[optB86b-vdW] CrHfSi2Ti [Cmmm]: density of states N(E) averaged over approximately EF ± 0.4 eV = 0.583 states/eV per atom
[HSE06+D3(BJ)] α-arsenic tritelluride, B_Te (site 3 of 3), on 1 of 18 sublattice sites: calculated largest Eg near the Fermi energy = 0.325 eV, calculated electronic gap between occupied and empty levels = 0.000 eV; vs experiment: undoped As2Te3 (monoclinic, C2/m): band gap = 1.0 eV (0 K)
[MACE-MPA-0 (machine-learned potential)] AlGaPt4Sc6 [C2/m]: K0 = 110 GPa
[WC] Ag2Cr2S6Si [C2/m] (remark: not the ground state; doubtful: the gap is so narrow that the bands may be inverted): direction-averaged hole mass mh (harmonic mean) = 1.563 m₀
[DFT (r2SCAN)] Hf3NbAl2 [P-3m1], (11-20) surface, 9.5 Å film: vacuum work function = 4.38 eV
[N12-SX] ordered Cs0.5Na2.5Bi(11-20) [P3m1], 13.6 Å thick film: E_vac − E_CBM = 2.81 eV
[DFT-PBEsol] Ir3Ru7 [P-6m2]: formation enthalpy = 0.00 eV per atom
[N12] Hg3Zn2SeTe4 [Imm2], neutral Se-on-Te antisite (site 4 of 4), 30-atom cell, from the pure elements (remark: doubtful: it includes the strain energy of another functional's geometry): defect formation enthalpy ΔHf = -0.17 eV
[hybrid DFT (HSE06)] Y6SiS5 [C2/m], Se substituting for S (site 2 of 3), 20% Se: density of states N(E) averaged over approximately EF ± 0.4 eV = 0.321 states/eV per atom
[HLE17] chalcopyrite copper aluminium diselenide, Pt_Cu, on 1 of 8 sublattice sites: cell spin magnetic moment = 0.993 μB, largest on-site spin moment = 0.488 μB
[SCAN+rVV10] copper(I) tetracyanoborate (CuBC4N4) [P-43m], Cl_C, on 1 of 16 sublattice sites: calculated largest Eg near the Fermi energy = 1.785 eV, calculated electronic gap between occupied and empty levels = 1.785 eV
[PET-OMat-S (machine-learned potential)] MoPt8 [I4/mmm]: atomic volume = 15.5 Å³ per atom
[DFT-PBEsol] Ag3Ni2O6Pt(010) [C2/m], 13.5 Å thick film: vacuum work function = 4.96 eV
[PBEsol+D3] Br6CaKNaSr [R3]: formation enthalpy = -2.29 eV per atom
[BEEF-vdW] SeTi3(110) [I-4], 14.2 Å thick film: density of states N(E) averaged over approximately EF ± 0.2 eV = 1.062 states/eV per atom
[HSE12s] C3NbTaW2 [R3m], W_Nb^×, 28-atom supercell: density of states N(E) averaged over approximately EF ± 0.4 eV = 0.390 states/eV per atom